Calculated properties

According to r²SCAN, a neutral vacant In site in InPd2Y2 (No. 127) (In-rich) (remark: ends as Pd on In's site beside a vacancy of Pd) has a formation enthalpy of 2.04 eV.

At the r²SCAN level, recoil-free γ-ray resonance absorption by gold-197 in AuCuLa6 (No. 139) shows an Au quadrupole splitting of -0.62 mm/s, an electric field gradient (EFG) Vzz at gold nuclei of -5.82 ×10²¹ V/m² and an EFG asymmetry (Au) of 0.00.

According to r2SCAN with HSE06 band edges, a Zn-on-S antisite defect in Mg2S3Zn (No. 9) (site 4a at 0.38 0.08 0.13, in the growth that favours it most) (remark: further charges may be stable) has a formation energy (charge +4, Fermi level at VBM) of -2.10 eV.

At the r²SCAN level, the 193Ir Mössbauer spectrum of LaRhIr2 (R-3m) shows an Ir quadrupole splitting of -2.90 mm/s, an electric field gradient (EFG) Vzz at iridium nuclei of -18.7 ×10²¹ V/m² and an EFG asymmetry (Ir) of 0.19.

According to r²SCAN, a CuSe2/3C-SiC(110) Schottky junction has an energy per unit interface area of 1.50 J/m².

At the r²SCAN level, the a-Sc0.6Al0.4O0.91N0.39–4H-SiC interface (remark: a learned potential made the glass) shows a dielectric film density of 3.369 g cm⁻³ and an optical dielectric constant of the insulator of 4.301.

At the r²SCAN level, recoil-free γ-ray resonance absorption by gold-197 in AgAl2AuLa (No. 119) shows an Au quadrupole splitting of -0.37 mm/s, an electric field gradient (EFG) Vzz at gold nuclei of -3.48 ×10²¹ V/m² and an EFG asymmetry (Au) of 0.00.

At the r2SCAN+rVV10 shifted to the HSE06 gap level, AuCl6Cs2I (No. 139) shows a direct contribution to the absorption coefficient at 589 nm of 42 per μm.

At the r2SCAN with HSE06 band edges level, Nb on Hf's site in Ca6HfO8 (Fm-3m) shows a trap level Et − Ev (+/0) of 4.56 eV, a trap depth Ec − Et (+/0) of 1.29 eV, a trap level Et − Ev (0/-) of 5.08 eV, a trap depth Ec − Et (0/-) of 0.76 eV, a trap level Et − Ev (-/2-) of 5.48 eV and a trap depth Ec − Et (-/2-) of 0.36 eV.

According to r2SCAN+rVV10, Ag4AuBr5 (No. 160) has an electric field gradient (EFG) Vzz at gold nuclei of 12.2 ×10²¹ V/m², an EFG asymmetry (Au) of 0.00, an Au quadrupolar coupling constant CQ (absolute value) of 162 MHz and a maximum gold nuclear quadrupole resonance (NQR) frequency of 80.8 MHz.

According to HSE06, an Ag interstitial in Ga0.4O0.6 glass (mean over sites) (remark: this method missed its lab check; a learned potential made the glass; only 2 of 6 sites gave a value) has a vertical transition level (+3 → +2) relative to the valence band maximum of 2.14 eV and a vertical defect level below Ec, charge state +3 to +2 of 1.60 eV.

According to r²SCAN, IrMoRhV (No. 47) has an Ir quadrupolar coupling constant CQ (absolute value) of 75.8 MHz and a maximum iridium nuclear quadrupole resonance (NQR) frequency of 39.4 MHz.

At the r2SCAN with HSE06 band edges level, As incorporated on the Si sublattice in Ag4O4Si (No. 86) (in equilibrium with the phases into which the crystal would decompose) shows a formation energy (EF = Eg/2) of 0.61 eV.

According to r²SCAN, AuNiRhSc (No. 47) has an electric field gradient (EFG) Vzz at gold nuclei of 12.3 ×10²¹ V/m² and an EFG asymmetry (Au) of 0.68.

According to r2SCAN+rVV10, F3NbO (No. 63) has a root-mean-square displacement of Nb along one axis at 298 K of 0.075 angstrom, a root-mean-square displacement of O along one axis at 298 K of 0.100 angstrom and a root-mean-square displacement of F along one axis at 298 K of 0.125 angstrom.

At the r2SCAN+rVV10 level, AuRbTe3Th (No. 63) shows an Au quadrupolar coupling constant CQ (absolute value) of 56.2 MHz and a maximum gold nuclear quadrupole resonance (NQR) frequency of 28.3 MHz.